Simulation summary

Compound, System, Functional, Remark, Quadrupole coupling C_Q of ²H [MHz], Field-gradient asymmetry η
amorphous GaZnO_x (Ga/Zn = 2/1), "H atom (of a hydroxyl; nearest O at 1.005 and 1.60 Å; its O has Ga at 1.86 Å (which has 3 O), Zn at 2.05 Å (4 O)) at an O vacancy holding two H (charge +2; as one H on metal and a hydroxyl; the missing O was bonded to 2 Ga and 2 Zn; nearest metals Ga at 1.7 Å, Ga at 2.3 Å, Zn at 2.4 Å, Zn at 2.5 Å and Ga at 3.5 Å)", LAK on r2SCAN geometries, "such values missed their lab check, which had only other elements; a learned potential made the glass", 0.176, 0.12